First-principles data

r2SCAN gives Sb in place of Si at the interface of SiO2 on Si(001), model with a dimer (0.84×10¹⁴ per cm²) (remark: a nearly equal site gives another shift; includes band bending; an idealized interface; this method failed its lab check) a potential step from the dopant (rise of SiO2's bands against Si's) of -0.36 eV. HSE06 gives Ga-for-Si substitution at the abrupt interface of SiO2 with (001)-oriented Si (sheet concentration of 1.69×10¹⁴ atoms/cm²) (remark: a nearly equal site gives another shift; includes band bending; an idealized interface; this method failed its lab check) a potential step from the dopant (rise of SiO2's bands against Si's) of 0.26 eV. HSE06 gives phosphorus substitutional impurity on the silicon site at the interface between SiO2 and 4H-SiC(0001) (sheet concentration of 1.74×10¹⁴ atoms/cm²) (remark: includes band bending; an idealized interface; this method failed its lab check) a potential step from the dopant (rise of SiO2's bands against SiC's) of -0.74 eV. HSE06 predicts that substitutional Al at the SiO2/Si(001) interface, Si site, graded interface model (sheet concentration of 1.69×10¹⁴ atoms/cm²) (remark: includes band bending; an idealized interface; this method failed its lab check) has a potential step from the dopant (rise of SiO2's bands against Si's) of 0.58 eV. HSE06 gives La-for-Si substitution at the abrupt interface of SiO2 with (001)-oriented Si (sheet concentration of 1.69×10¹⁴ atoms/cm²) (remark: includes band bending; a lone dopant may differ; an idealized interface; this method failed its lab check) a potential step from the dopant (rise of SiO2's bands against Si's) of 1.51 eV.